Calculated properties

Compound & Symmetry & Case & Theory & Remark & Result \\
\hline
SiH3CH3 adsorbed on Si-terminated C49-TiSi2(021) (axes a < c < b) & - & - & RPBE//rev-vdW-DF2 & the same calculation in rev-vdW-DF2 missed its lab check & surface binding energy of the adsorbate, E$_{b}$ (negative if bound) 0.30 eV; energy of formation from CH$_{4}$(g), SiH$_{4}$(g) and H$_{2}$(g) 0.62 eV \\
NiSi$_{2}$ & No. 225 & unsupported (111) film with a thickness of 1.24 nm, made, atomic layers: 12, termination: Si on Ni (both surfaces), as-cut outer layer spacing: 0.78 Å, adsorbate: F (ordered, top surface), coverage: 8 atoms/nm², temperature: 300 K, current direction: [1$\bar{2}$1] & RPBE on rescaled r²SCAN geometries & not checked against measurements & Sharvin conductance per unit width 7.25 G₀/nm; ballistic conductance per unit area 0.444 ×10¹⁵ S/m²; conductance per unit cross section relative to bulk in the ballistic limit 0.716; conductivity relative to bulk at the same constant relaxation time 0.622; ballistic conductance relative to the clean film along the same crystal direction 0.805 \\
CH2C(CH)OH adsorbed on Ir(111) & - & - & optB88-vdW//rev-vdW-DF2 & the same calculation in rev-vdW-DF2 missed its lab check & energy of formation from CH$_{4}$(g), H$_{2}$O(g) and H$_{2}$(g) 2.56 eV \\
dissociation of cyclo[CH$_{2}$CH$_{2}$CHCHCH$_{2}$CHCHCH]* into cyclo[CH$_{2}$CHCHCHCH$_{2}$CHCHCH]* and H* on the Al-terminated (001) slab of θ-CuAl$_{2}$ & - & - & harmonic transition-state theory on optB88-vdW//rev-vdW-DF2 & the same calculation in rev-vdW-DF2 missed its lab check on barriers & log10(k$_{f}$/s⁻¹) at 200 °C 2.5; log10(k$_{f}$/s⁻¹) at 300 °C 4.3; log10(k$_{f}$/s⁻¹) at 400 °C 5.6; base-10 logarithm of the per-site reverse rate constant in s⁻¹ at 300 °C and unit coverages 4.6 \\
amorphous In$_{2}$O$_{3}$ & - & In atom (neighbours O at 2.11, 2.13, 2.13, 2.20 and 2.27 Å; nearest metal In at 3.19 Å; 2.39 Å from the defect) at an O vacancy (charge +2; the missing O was bonded to 4 In; nearest metals In at 2.2 Å, In at 2.4 Å, In at 2.4 Å, In at 2.7 Å and In at 4.0 Å) & HSE06 ΔSCF on r²SCAN geometries & not checked against measurements; a learned potential made the glass; without the cell's charged background, about 0.2 eV higher per unit of positive charge & core-electron binding energy shift ΔCEBE of In 3d from the In mean in the defect-free film 0.26 eV \\
α-cristobalite SiO2(101) with 4.9 single silanols per nm² & - & ordered monolayer of the silanetriol C12H12O3Si (O-H* + R-Si(OH)3 → O-Si(OH)2R* + H2O, R = biphenyl-4-yl), 2.45 molecules per nm², 1 per cell & r²SCAN+rVV10 on rev-vdW-DF2 geometries & not checked against measurements; the silanes aren't cross-linked & energy of reaction per attached molecule starting from the unfunctionalised substrate and the gas (negative if downhill) -1.44 eV \\
In-Zn-O in the amorphous phase (In:Zn at. ratio 5:1) & - & O atom (bonded to 3 In and 1 Zn; 2.74 Å from the defect) at an O vacancy (charge +2; the missing O was bonded to 3 In and 1 Zn; nearest metals Zn at 2.5 Å, In at 2.6 Å, In at 2.7 Å, In at 2.7 Å and In at 3.0 Å) & r2SCAN meta-GGA & not checked against measurements; a learned potential made the glass; without the cell's charged background, about 0.2 eV higher per unit of positive charge; with the core hole its sign may differ & initial-state O 1s core-level shift (CLS) from the mean O binding energy in the defect-free film 0.86 eV; initial-state O 1s core-level shift (CLS) from the same atom's binding energy in the pristine structure 0.49 eV \\
substrate-free film of 6 cation layers cut parallel to (0001) from a wurtzite-type AlN crystal (P63mc) & - & 2×2 supercell, 3 OH⁻ adsorbed on the positive surface and as many H⁺ on the negative surface per 33 Å² cell & LDA on r²SCAN+rVV10 geometries & not checked against measurements; sensitive to the arrangement of H & vacuum level (VL) offset of the +P face with respect to the −P face 1.55 eV \\